First-principles data

At the r2SCAN shifted to the HSE06 gap level, Cs3Rb2KF6 [C2/m, no. 12] shows an E_onset (direct absorption, α = 1/μm) of 7.74 eV, a theoretical absorption onset energy minus bandgap of 0.23 eV, an E_onset (direct absorption, α = 10/μm) of 8.49 eV, an optical absorption coefficient for vertical transitions at a wavelength of 589 nm of 0.00 per μm and a theoretical maximum power conversion efficiency of a 0.5 μm thick solar cell from direct absorption of 0.0 %.

According to r2SCAN+rVV10 shifted to the HSE06 gap, GaNpCl4 [R-3m, no. 166] has an E_onset (direct absorption, α = 1/μm) of 3.67 eV, a theoretical absorption onset energy minus bandgap of 0.27 eV, an E_onset (direct absorption, α = 10/μm) of 4.67 eV, an optical absorption coefficient for vertical transitions at a wavelength of 589 nm of 0.00 per μm and a theoretical maximum power conversion efficiency of a 0.5 μm thick solar cell from direct absorption of 0.4 %.

According to r2SCAN shifted to the HSE06 gap, Fr4CuSi2O7 [P-1] has an E_onset (direct absorption, α = 1/μm) of 3.76 eV, a theoretical absorption onset energy minus bandgap of 0.05 eV, an E_onset (direct absorption, α = 10/μm) of 5.03 eV, an optical absorption coefficient for vertical transitions at a wavelength of 589 nm of 0.00 per μm and a theoretical maximum power conversion efficiency of a 0.5 μm thick solar cell from direct absorption of 0.1 %.

According to r2SCAN+rVV10 shifted to the HSE06 gap, C9H10N4O2S [P-1] has an E_onset (direct absorption, α = 1/μm) of 3.92 eV, a theoretical absorption onset energy minus bandgap of 0.06 eV, an E_onset (direct absorption, α = 10/μm) of 4.03 eV, an optical absorption coefficient for vertical transitions at a wavelength of 589 nm of 0.00 per μm and a theoretical maximum power conversion efficiency of a 0.5 μm thick solar cell from direct absorption of 0.1 %.

At the r2SCAN shifted to the HSE06 gap level, wadsleyite-type zinc silicate shows an E_onset (direct absorption, α = 1/μm) of 5.39 eV, a theoretical absorption onset energy minus bandgap of 1.17 eV, an E_onset (direct absorption, α = 10/μm) of 6.34 eV, an optical absorption coefficient for vertical transitions at a wavelength of 589 nm of 0.00 per μm and a theoretical maximum power conversion efficiency of a 0.5 μm thick solar cell from direct absorption of 0.0 %.

According to r2SCAN+rVV10 shifted to the HSE06 gap, C8H17N3O4 [P21] has an E_onset (direct absorption, α = 1/μm) of 6.27 eV, a theoretical absorption onset energy minus bandgap of 0.09 eV, an E_onset (direct absorption, α = 10/μm) of 6.68 eV, an optical absorption coefficient for vertical transitions at a wavelength of 589 nm of 0.00 per μm and a theoretical maximum power conversion efficiency of a 0.5 μm thick solar cell from direct absorption of 0.0 %.

According to r2SCAN+rVV10 shifted to the HSE06 gap, Ca(SeH)I [P6_3mc, no. 186] has an E_onset (direct absorption, α = 1/μm) of 4.85 eV, a theoretical absorption onset energy minus bandgap of 0.33 eV, an E_onset (direct absorption, α = 10/μm) of 5.11 eV, an optical absorption coefficient for vertical transitions at a wavelength of 589 nm of 0.00 per μm and a theoretical maximum power conversion efficiency of a 0.5 μm thick solar cell from direct absorption of 0.0 %.

At the r2SCAN+rVV10 shifted to the HSE06 gap level, C15H12BrClN2O3 [Cc] shows an E_onset (direct absorption, α = 1/μm) of 3.27 eV, a theoretical absorption onset energy minus bandgap of 0.00 eV, an E_onset (direct absorption, α = 10/μm) of 3.29 eV, an optical absorption coefficient for vertical transitions at a wavelength of 589 nm of 0.00 per μm and a theoretical maximum power conversion efficiency of a 0.5 μm thick solar cell from direct absorption of 2.5 %.

At the r2SCAN+rVV10 shifted to the HSE06 gap level, RbNa2GaI4 [P2/m, no. 10] shows an E_onset (direct absorption, α = 1/μm) of 3.77 eV, a theoretical absorption onset energy minus bandgap of 0.13 eV, an E_onset (direct absorption, α = 10/μm) of 4.11 eV, an optical absorption coefficient for vertical transitions at a wavelength of 589 nm of 0.00 per μm and a theoretical maximum power conversion efficiency of a 0.5 μm thick solar cell from direct absorption of 0.4 %.

At the r2SCAN+rVV10 shifted to the HSE06 gap level, C9H6O3W [P2_1/m, no. 11] shows an E_onset (direct absorption, α = 1/μm) of 3.63 eV, a theoretical absorption onset energy minus bandgap of 0.08 eV, an E_onset (direct absorption, α = 10/μm) of 3.74 eV, an optical absorption coefficient for vertical transitions at a wavelength of 589 nm of 0.00 per μm and a theoretical maximum power conversion efficiency of a 0.5 μm thick solar cell from direct absorption of 0.8 %.

According to r2SCAN+rVV10 shifted to the HSE06 gap, C14H14F2N2NiO10S2 [P-1, no. 2] has an E_onset (direct absorption, α = 1/μm) of 4.40 eV, a theoretical absorption onset energy minus bandgap of 0.10 eV, an E_onset (direct absorption, α = 10/μm) of 5.36 eV, an optical absorption coefficient for vertical transitions at a wavelength of 589 nm of 0.00 per μm and a theoretical maximum power conversion efficiency of a 0.5 μm thick solar cell from direct absorption of 0.0 %.

At the r2SCAN+U shifted to the HSE06 gap level, ZnNiP4O12 [C2/c, no. 15] shows an E_onset (direct absorption, α = 1/μm) of 6.17 eV, a theoretical absorption onset energy minus bandgap of 0.03 eV, an E_onset (direct absorption, α = 10/μm) of 8.56 eV, an optical absorption coefficient for vertical transitions at a wavelength of 589 nm of 0.00 per μm and a theoretical maximum power conversion efficiency of a 0.5 μm thick solar cell from direct absorption of 0.0 %.

According to r2SCAN shifted to the HSE06 gap, RbNbTeO6 [Imma, no. 74] has an E_onset (direct absorption, α = 1/μm) of 4.54 eV, a theoretical absorption onset energy minus bandgap of 0.46 eV, an E_onset (direct absorption, α = 10/μm) of 4.90 eV, an optical absorption coefficient for vertical transitions at a wavelength of 589 nm of 0.00 per μm and a theoretical maximum power conversion efficiency of a 0.5 μm thick solar cell from direct absorption of 0.0 %.

According to r2SCAN+rVV10 shifted to the HSE06 gap, Rb2NdTbS4 [P2/m, no. 10] (remark: 4f levels left out) has an E_onset (direct absorption, α = 1/μm) of 3.60 eV, a theoretical absorption onset energy minus bandgap of 0.48 eV, an E_onset (direct absorption, α = 10/μm) of 3.75 eV, an optical absorption coefficient for vertical transitions at a wavelength of 589 nm of 0.00 per μm and a theoretical maximum power conversion efficiency of a 0.5 μm thick solar cell from direct absorption of 0.9 %.

At the r2SCAN+rVV10 shifted to the HSE06 gap level, ThNBr [P4/nmm] shows an E_onset (direct absorption, α = 1/μm) of 4.68 eV, a theoretical absorption onset energy minus bandgap of 1.06 eV, an E_onset (direct absorption, α = 10/μm) of 4.87 eV, an optical absorption coefficient for vertical transitions at a wavelength of 589 nm of 0.00 per μm and a theoretical maximum power conversion efficiency of a 0.5 μm thick solar cell from direct absorption of 0.0 %.

At the r2SCAN shifted to the HSE06 gap level, PdZrF6 [R-3, no. 148] shows an E_onset (direct absorption, α = 1/μm) of 4.40 eV, a theoretical absorption onset energy minus bandgap of 0.04 eV, an E_onset (direct absorption, α = 10/μm) of 4.49 eV, an optical absorption coefficient for vertical transitions at a wavelength of 589 nm of 0.00 per μm and a theoretical maximum power conversion efficiency of a 0.5 μm thick solar cell from direct absorption of 0.0 %.

At the r2SCAN shifted to the HSE06 gap level, KPaTiO5 [C2/c, no. 15] shows an E_onset (direct absorption, α = 1/μm) of 5.48 eV, a theoretical absorption onset energy minus bandgap of 0.28 eV, an E_onset (direct absorption, α = 10/μm) of 5.81 eV, an optical absorption coefficient for vertical transitions at a wavelength of 589 nm of 0.00 per μm and a theoretical maximum power conversion efficiency of a 0.5 μm thick solar cell from direct absorption of 0.0 %.

According to r2SCAN+rVV10 shifted to the HSE06 gap, C16H22Cl6F2N2Sn [P-1, no. 2] has an E_onset (direct absorption, α = 1/μm) of 3.99 eV, a theoretical absorption onset energy minus bandgap of 0.20 eV, an E_onset (direct absorption, α = 10/μm) of 5.23 eV, an optical absorption coefficient for vertical transitions at a wavelength of 589 nm of 0.00 per μm and a theoretical maximum power conversion efficiency of a 0.5 μm thick solar cell from direct absorption of 0.1 %.

At the r2SCAN+rVV10 shifted to the HSE06 gap level, LiH2SeI [Pmma, no. 51] shows an E_onset (direct absorption, α = 1/μm) of 4.61 eV, a theoretical absorption onset energy minus bandgap of 0.35 eV, an E_onset (direct absorption, α = 10/μm) of 4.79 eV, an optical absorption coefficient for vertical transitions at a wavelength of 589 nm of 0.00 per μm and a theoretical maximum power conversion efficiency of a 0.5 μm thick solar cell from direct absorption of 0.0 %.

At the r2SCAN shifted to the HSE06 gap level, Ra(HF2)2 [Fddd, no. 70] shows an E_onset (direct absorption, α = 1/μm) of 9.09 eV, a theoretical absorption onset energy minus bandgap of 0.19 eV, an E_onset (direct absorption, α = 10/μm) of 9.91 eV, an optical absorption coefficient for vertical transitions at a wavelength of 589 nm of 0.00 per μm and a theoretical maximum power conversion efficiency of a 0.5 μm thick solar cell from direct absorption of 0.0 %.

At the r2SCAN+rVV10 shifted to the HSE06 gap level, RbKSbF5 [Cmcm, no. 63] shows an E_onset (direct absorption, α = 1/μm) of 6.21 eV, a theoretical absorption onset energy minus bandgap of 0.14 eV, an E_onset (direct absorption, α = 10/μm) of 6.23 eV, an optical absorption coefficient for vertical transitions at a wavelength of 589 nm of 0.00 per μm and a theoretical maximum power conversion efficiency of a 0.5 μm thick solar cell from direct absorption of 0.0 %.

At the r2SCAN shifted to the HSE06 gap+SOC level, TlLuBeF6 [P2_1/m, no. 11] shows an E_onset (direct absorption, α = 1/μm) of 6.39 eV, a theoretical absorption onset energy minus bandgap of 0.14 eV, an E_onset (direct absorption, α = 10/μm) of 6.39 eV, an optical absorption coefficient for vertical transitions at a wavelength of 589 nm of 0.00 per μm and a theoretical maximum power conversion efficiency of a 0.5 μm thick solar cell from direct absorption of 0.0 %.

At the r2SCAN shifted to the HSE06 gap level, Sm5As2O10Cl [C2/m, no. 12] (remark: 4f levels left out) shows an E_onset (direct absorption, α = 1/μm) of 4.62 eV, a theoretical absorption onset energy minus bandgap of 0.07 eV, an E_onset (direct absorption, α = 10/μm) of 4.83 eV, an optical absorption coefficient for vertical transitions at a wavelength of 589 nm of 0.00 per μm and a theoretical maximum power conversion efficiency of a 0.5 μm thick solar cell from direct absorption of 0.0 %.

At the r2SCAN shifted to the HSE06 gap level, Ra(BF4)2 [C2/m, no. 12] shows an E_onset (direct absorption, α = 1/μm) of 11.06 eV, a theoretical absorption onset energy minus bandgap of 0.65 eV, an E_onset (direct absorption, α = 10/μm) of 11.44 eV, an optical absorption coefficient for vertical transitions at a wavelength of 589 nm of 0.00 per μm and a theoretical maximum power conversion efficiency of a 0.5 μm thick solar cell from direct absorption of 0.0 %.